Computed values

formula & case & functional & lowest Wiberg bond order from In to the ligand's carbonyl O & highest Wiberg bond order from In to the ligand's carbonyl O & WBI_min(In–OH2) & largest In–water Wiberg bond order \\
\hline
[In(C$_5$HF$_6$O$_2$)(H$_2$O)$_4$]²⁺ in aqueous solution & octahedral, singlet, ligand bound by 2 carbonyl O; ligand, in any protonation state: hexafluoroacetylacetonate & ωB97M-V/SMD//B3LYP-D4 with no outer waters & 0.35 & 0.36 & 0.32 & 0.33 \\